one Cs atom on free-standing monolayer 1T-PtS2 with two S vacancies, one in each face and as close as they can be by RPBE on r2SCAN+rVV10 geometries (remark: the same calculation in r2SCAN+rVV10 missed its lab check; the empty opening is metastable) → binding energy (at its deepest site, against the free atom, positive if bound) 2.79 eV, energy relative to the free atom (at the transition state for passing through) 2.29 eV, energy relative to an adatom on the pristine sheet (at its deepest site) -1.02 eV, energy relative to an adatom on the pristine sheet (at the transition state for passing through) 4.06 eV
amorphous gallium-zinc oxide (1:5 Ga:Zn), H atom (neighbours Zn at 1.66 Å (which has 3 O), Zn at 1.67 Å (3 O); nearest O at 2.71 and 2.74 Å) at an O vacancy holding one H (charge +1; as H on metal; the missing O was bonded to 4 Zn; nearest metals Zn at 1.9 Å, Zn at 2.0 Å, Zn at 2.0 Å, Zn at 2.4 Å and Zn at 3.1 Å) by LAK on r2SCAN geometries (remark: such values missed their lab check, which had only other elements; a learned potential made the glass) → quadrupole coupling C_Q of ²H 0.059 MHz, field-gradient asymmetry η 0.54